DFT results

| compound | space group | system | functional | remark | result |
|---|---|---|---|---|---|
| ordered W<sub>0.25</sub>Mo<sub>0.75</sub>N | C2/m | uniaxially strained by -3% along [010] | DFT-r2SCAN | - | electronic density of states near the Fermi level (within about 0.2 eV) 0.443 states/eV per atom; E<sub>strain</sub> 15.95 meV/atom; uniaxial stress (tension positive) -16.61 GPa |
| ordered Si<sub>2.5</sub>Ge<sub>0.5</sub>C<sub>2</sub> | Imm2 | - | rev-vdW-DF2 | - | electronic density of states near the Fermi level (within about 0.2 eV) 0.073 states/eV per atom |
| MoTiAu<sub>2</sub>O<sub>6</sub> | P4/mmm | - | revPBE | doubtful | electronic density of states near the Fermi level (within about 0.2 eV) 0.211 states/eV per atom |
| Ni<sub>3</sub>PdSi<sub>4</sub> | Pm | biaxial ε<sub>∥</sub> = -3%, (001) plane | DFT-PBEsol | - | electronic density of states near the Fermi level (within about 0.2 eV) 0.310 states/eV per atom; E<sub>strain</sub> 23.07 meV/atom; avg. in-plane stress (+ = tension) -9.832 GPa |